Computed values

ωB97M-V//ωB97X-D3(BJ) predicts that the gas-phase dissociation TeCl(NEtMe)⁻ → TeCl⁻ + NEtMe (remark: not checked against measurements) has a 0 K dissociation energy of 1.10 eV.
ωB97M-V//ωB97X-D3(BJ) predicts that the gas-phase dissociation Hf(NEtMe)3⁺ (rearranged) → Hf(NEtMe)2 + NEtMe⁺ (rearranged) (remark: not checked against measurements) has a 0 K dissociation energy of 4.16 eV.
ωB97M-V//ωB97X-D3(BJ) gives the gas-phase dissociation WO2H(OiPr)⁺ → W(O)H(OiPr)⁺ + O (remark: not checked against measurements) a 0 K dissociation energy of 4.44 eV.
ωB97M-V//ωB97X-D3(BJ) gives the cleavage of an isolated Ir(PF3)⁻ ion into Ir⁻ and neutral PF3 (remark: not checked against measurements; unsure, as CCSD(T) disagrees; includes a large, rough spin-orbit shift; a ground state's spin is unsure) a 0 K dissociation energy of 1.95 eV.
ωB97M-V//ωB97X-D3(BJ) gives the gas-phase reaction SiF(OH)⁻ → Si(OH)⁻ + F (remark: not checked against measurements; more diffuse functions might bind the anion more; the ion is at best metastable) a 0 K dissociation energy of 6.13 eV.
ωB97M-V//ωB97X-D3(BJ) predicts that the gas-phase dissociation Rh(thd)(CO)2⁻ → Rh(CO)2 + thd⁻ (thd: 2,2,6,6-tetramethyl-3,5-heptanedionato) (remark: not checked against measurements) has a 0 K dissociation energy of 2.00 eV.
ωB97M-V//ωB97X-D3(BJ) gives the gas-phase dissociation V(OMe)3⁻ → V(OMe)2 + OCH3⁻ (remark: not checked against measurements) a 0 K dissociation energy of 2.67 eV.
ωB97M-V//ωB97X-D3(BJ) gives gas-phase fragmentation of the Si2H3⁻ anion to H⁻ and neutral SiH2Si (parent molecule: disilenyl radical) (remark: not checked against measurements) a 0 K dissociation energy of 4.09 eV.